First-principles data

- β-Si3N4 [P63/m], (0001) surface, 7.3 Å film: PBEsol mean distance to the nearest neighbour 1.687 Å, distance between the film's outermost nuclei 6.422 Å, shortest distance between two atoms 1.614 Å
- LiCrPBr [P3m1], (11-20) surface, 7.0 Å film: r²SCAN magnetic moment 0.75 μB per atom
- SnGeO4 (110) surface [#109], 7.0 Å film: HSE06@PBE electron affinity 6.14 eV
- cadmium dolomite (MgCdC2O6), lithium-on-magnesium substitution (Li_Mg), 1 in 4: PBE+D3 (remark: doubtful: it includes the strain energy of another functional's geometry) substitution energy 2.96 eV